DFT results

Q: What does DD-RSH-CAM give for strontium at the beryllium position (Sr<sub>Be</sub>) in wurtzite beryllium oxide?
A: The r<sub>min</sub>(Sr–O), charge state q = -2 is 2.15 Å and the magnitude of the Sr displacement from its lattice site for defect charge -2 is 0.06 Å.

Q: What does DD-RSH-CAM give for strontium at the yttrium position (Sr<sub>Y</sub>) in YAG (YAG) (space group No. 230)?
A: The r<sub>min</sub>(Sr–O), charge state q = +1 is 2.39 Å, the magnitude of the Sr displacement from its lattice site for defect charge +1 is 0.05 Å, the r<sub>min</sub>(Sr–O), charge state q = 0 is 2.37 Å, the magnitude of the Sr displacement from its lattice site for defect charge 0 is 0.05 Å, the r<sub>min</sub>(Sr–O), charge state q = -1 is 2.42 Å and the magnitude of the Sr displacement from its lattice site for defect charge -1 is 0.00 Å.